Calculated properties

r²SCAN+rVV10 gives cubic VCo₇ in Fm3̄m, #225 (remark: doubtful) a density of states within about 0.4 eV of the Fermi level of 0.825 states/eV per atom, a spin polarisation near the Fermi level of -67.86 % and a largest spin moment on one atom of 2.045 μB. r2SCAN predicts that the neutral point defect V_In (12-fold site) in tetragonal ZrIrIn₅ in P4/mmm, #123 (28-atom cell) has a density of states within about 0.4 eV of the Fermi level of 0.371 states/eV per atom.